First-principles data

r²SCAN with semicore states run on non-crystalline In-Ga oxide of metal composition In:Ga = 3:1, O atom (bonded to 3 In and 1 Ga at 1.90 to 2.49 Å), defect-free, quenched sample 2 (remark: such values missed their lab check; a learned potential made the glass; the sign means little, as η is near 1) finished: nuclear quadrupole coupling constant C_Q of ¹⁷O = -2.37 MHz
PBEsol on HSE06 geometries run on InP (indium phosphide), missing phosphorus atom (V_{P}), charge +2, spin 1/2, about C3v symmetry, nucleus: P with 4 In at 2.51 to 2.59 Å, 5.05 Å from the atom with the most spin, mean of 3 alike (remark: this charge is never the stable one; the isotropic part lacks core polarization; in a test radical the isotropic part was over 25% off the all-electron value) finished: ³¹P isotropic hyperfine interaction a_iso = 2.11 MHz, ³¹P dipolar HFC A_dip (A∥ = A_iso + 2A_dip) = 5.38 MHz
detailed balance with unit sticking on optB88-vdW//rev-vdW-DF2 run on CpH on the Si/Ti-terminated Ti5Si3(0001) surface (remark: the same calculation in rev-vdW-DF2 missed its lab check on binding energies; the program warned about an electronic state) finished: log10 k_des (s⁻¹) at 200 °C = -4.2, log10 k_des (s⁻¹) at 300 °C = -0.4, log10 k_des (s⁻¹) at 400 °C = 2.3
PBEsol on r²SCAN+rVV10 geometries run on a (110) superlattice of rutile TiO2 and SnO2, 2 and 2 cation planes in turn, stress-free, space group P-1, the ideal rutile cell's axes a ≤ b (remark: not checked against measurements) finished: mean Born dynamical charge of titanium in the a direction = 4.96 e, avg. Ti Born effective charge (BEC, bb component) = 4.80 e, site-averaged BEC of Ti along c = 7.06 e, mean Born dynamical charge of tin in the a direction = 4.60 e, avg. Sn Born effective charge (BEC, bb component) = 4.64 e, site-averaged BEC of Sn along c = 4.41 e
transition-state theory on r²SCAN+rVV10 run on pristine Ru(0001), reaction TiCl4 → TiCl3* + Cl* at a full inhibitor layer of acetylacetone (enol) (bound by Hacac → C5H7O2* + ½ H2; 2.5 per nm²), less one molecule per cell,, 1.57 nm² cell, gas at 10 Pa (remark: not checked against measurements; from a constrained structure, not a true saddle; other bonds change too; with estimated vibrations) finished: log10 of the net rate per site in s⁻¹ at 150 °C, ignoring competing reactions = 4.3, log10 of the net rate per site in s⁻¹ at 250 °C, ignoring competing reactions = 4.2, log10 of the net rate per site in s⁻¹ at 350 °C, ignoring competing reactions = 4.1
HSE06 run on ordered Hf0.5Zr0.5O2 (Pc), missing hafnium atom (V_{Hf}), polar orthorhombic phase, Hf and Zr in alternate (001) planes, charge -3, spin 1/2, about C1 symmetry, nucleus: O with 2 Zr at 2.15 to 2.31 Å, 2 Hf at 2.16 to 2.26 Å and 1 O at 2.20 Å, 2.2 Å from the atom with the most spin (remark: this charge is never the stable one) finished: ¹⁷O isotropic hyperfine coupling constant = -54.9 MHz, ¹⁷O anisotropic hfi parameter (A∥ − a)/2 = -29.4 MHz, nuclear quadrupole coupling constant of ¹⁷O = -2.29 MHz, asymmetry of the EFG tensor = 0.66, integrated spin magnetization in the atom's Voronoi volume = 0.172 electrons, l = 0 projected spin population in the atom's PAW sphere = 0.008 electrons
r2SCAN run on InGaZnO4 (amorphous), Ga atom (bonded to 4 O; 3.40 Å from the defect) at interstitial H (charge -1; as H on metal; nearest metals Ga at 1.7 Å, Zn at 1.7 Å, Ga at 3.0 Å, In at 3.3 Å and Ga at 3.4 Å) (remark: such values missed their lab check; a learned potential made the glass; the structure isn't a minimum in HSE06; usually not the lowest form at this charge; the sign means little, as η is near 1) finished: ⁷¹Ga QCC (C_Q) = 16.9 MHz, asymmetry η_Q of the quadrupole coupling tensor = 0.95
RPBE + transition-state theory with r²SCAN vibrations run on Si adatom on a MnP-type NiSi(101) surface whose outermost layer is silicon, top atoms shifted to the lowest form found in the cut's own cell (remark: the same calculation in r2SCAN missed its lab check on pure metals' adatoms; the barrier is too low for transition-state theory; this form of the face wouldn't be stable in equilibrium) finished: log10 of the surface-defect hopping diffusivity in cm²/s at 300 °C, parallel to [010] = -3.4
harmonic transition-state theory on RPBE//rev-vdW-DF2 run on elementary step HN(CH3)2* → N(CH3)2* + H* at the Al/Ir-terminated (110) surface of IrAl finished: log10 k_fwd (s⁻¹) at 200 °C = 4.3, log10 k_fwd (s⁻¹) at 300 °C = 5.8, log10 k_fwd (s⁻¹) at 400 °C = 6.8, log10 of the backward rate constant in site⁻¹ s⁻¹ at 300 °C and unit coverages = 7.7, log10 of the reactive sticking coefficient at 300 °C = -7.8
r²SCAN+rVV10 run on 2×1-reconstructed (100) face of germanium with each row consisting of identically oriented OH–Ge–Ge–H dimers, band of the Ge-O stretch of OH bonded to Ge (2 modes per cell) at the reacting site before the step O-H* + Hf(NEtMe)4 → O-Hf(NEtMe)3* + HNEtMe, 1.3 nm² cell (remark: not checked against measurements; this method's intensities are noisy on Si and Ge, and weak ones by twofold or more) finished: IR band intensity per simulation cell (electric field along the surface normal) = 58 km/mol
DD-r²SCAN + one-dimensional multiphonon theory with HSE06 coupling run on 4H-SiC (P63mc), Mn on Si's site, on the hexagonal site of Si, net spin 4 μB at charge -1 and 5 μB at charge -2 (remark: such values missed their lab check badly, and real capture can be far faster) finished: direct multiphonon electron capture cross-section at 300 K, charge state -1 = 1.7e-20 cm²
ωB97M-V/C-PCM//B3LYP-D4 run on scission of the Si-N bond of Si(NH2)2F-NHSiH3 (a Si3N4 model cluster) by HF2⁻ in aqueous solution, no further explicit waters, etchant at 1 mol/L, associative path (remark: this method missed its lab check; with so few waters the separated reactants lie too high, so the etchant seems too reactive) finished: Gibbs free energy of the reactant complex relative to the separated reactants at 25 °C = 13.6 kJ/mol, Gibbs free energy of the first transition state (Si-F bond formation) relative to the separated reactants at 25 °C = 31.4 kJ/mol, ΔG for forming the first intermediate, an adduct, from the separate reactants at 25 °C = 6.7 kJ/mol, G(TS2) − G(separated reactants) for H transfer at 25 °C = 34.6 kJ/mol, ΔG(separated reactants → adduct Int2) at 25 °C = 17.8 kJ/mol, ΔG‡ for Si-N bond cleavage via TS3 measured from the separated reactants at 25 °C = 31.0 kJ/mol
rev-vdW-DF2//r²SCAN+rVV10 run on BEt3 adsorbed on α-cristobalite SiO2(101) with 4.9 single silanols per nm², coverage 0.61 per nm², intact (remark: the same calculation in r2SCAN+rVV10 missed its lab check) finished: adsorption energy E_ads (negative = exothermic) = -0.46 eV
ωB97M(2)//PBE0-D3(BJ) run on gas-phase reaction TiI4 + H2 → TiHI3 + HI (remark: not checked against measurements; the saddle lies below the separated products) finished: enthalpy of activation at 298 K (one step, relative to separated reactants) = 185.0 kJ/mol
HSE06 run on interstitial oxygen in amorphous indium zinc oxide (In:Zn = 2:1), at a site where it rests at charge 0 as a peroxide ion, with O bonded to Zn at 2.02 Å, In at 2.31 Å, and O bonded to In at 2.12 Å, Zn at 2.15 Å, Zn at 2.16 Å (remark: a learned potential made the glass; not checked against measurements, and a related check on crystals missed; one site in one model) finished: (0/−2) charge transition level above the VBM = 1.35 eV
r²SCAN+rVV10 run on tetragonal (P42/nmc) HfO2 with Gd on 12.5% of the cation sites, Ge on 6.25% of the cation sites and compensating vacancies on 3.12% of the O sites, stress-free, one quasi-random Hf26Gd4Ge2O62 cell (remark: this method missed its lab check; the tetragonal cell is distorted, and is tetragonal only on average) finished: average clamped static dielectric constant = 31.5, lowest principal low-frequency permittivity at constant strain, electronic plus ionic = 24.7, intermediate principal component of the static permittivity tensor (clamped) = 29.9, highest principal static relative permittivity at constant strain = 39.9